Computed values

Q: What does r2SCAN give for VCoB3 in Cmcm?
A: The magnetization M is 0.00 μB per atom.

Task: estimate the r2SCAN+rVV10 result for KGeI3 (potassium germanium iodide) in R3c, no. 161.
Answer: magnetization M 0.00 μB per atom

Task: estimate the r2SCAN+rVV10 result for orthorhombic Ca2Si in Pnma.
Answer: magnetization M 0.00 μB per atom

Q: What does r2SCAN give for alpha-aluminum oxyhydroxide?
A: The magnetization M is 0.00 μB per atom.

Task: estimate the r2SCAN+rVV10 result for AlAsO4 (aluminum arsenate) in I41md, no. 109.
Answer: magnetization M 0.00 μB per atom

Task: estimate the HSE06+D3 result for SnS2 in P42/nmc.
Answer: magnetization M 0.00 μB per atom

Q: What does r2SCAN+rVV10 give for Li3MgAlTe2Se2 in P21/c?
A: The magnetization M is 0.00 μB per atom.

Q: What does r2SCAN give for YHfSi in I4/mmm, no. 139?
A: The magnetization M is 0.37 μB per atom.